Computed values

Crystal  Space group  System  Theory  Remark  Hole effective mass (harmonic mean over directions) [m_0]
Y₂SiCrO₈  No. 82  at the lattice parameters of Y₂SiMoO₈  r2SCAN  doubtful  4.341